compound & system & theory & remark & result \\
\hline
hydroxylated (0001) surface of α-Al$_{2}$O$_{3}$ at a bridging OH coverage of 15.3 nm⁻² & band of the bend of OH bonded to two Al (the highest in wavenumber of 3 such; 3 modes per cell) at the reacting site before the step O-H* + SiMe3(NMe2) → O-SiMe3* + HNMe2, 1.4 nm² cell & PBEsol & not checked against measurements; rough, from few k-points & infrared band strength per cell, summed over the two in-plane axes 550 km/mol \\
4H-SiC & B$_\text{Si}$-O$_\text{C}$ complex, 4H polytype, charge +1, on the Si site with 4 C at 1.88 to 1.89 Å and the C site with 4 Si at 1.88 to 1.90 Å, atom: C with 1 B at 1.63 Å and 3 Si at 1.91 to 1.92 Å, 1.6 Å from the defect & r2SCAN ΔSCF & such values missed their lab check & C 1s core-level shift relative to the same site in the perfect crystal 0.51 eV; C 1s core-level shift with respect to the site-averaged pristine bulk value 0.49 eV; initial-state component of the carbon 1s XPS chemical shift, referenced to the same crystallographic site in the defect-free host 0.53 eV; final-state term of the C 1s CLS (referenced to the equivalent site in the defect-free bulk) -0.02 eV \\